First-principles data

| Compound | Symmetry | System | Functional | Density of states within about 0.4 eV of the Fermi level [states/eV per atom] |
|---|---|---|---|---|
| LaOsGe3 | I4mm | tin at the germanium position (6-fold site), with 6.67% tin | HSE06 | 0.296 |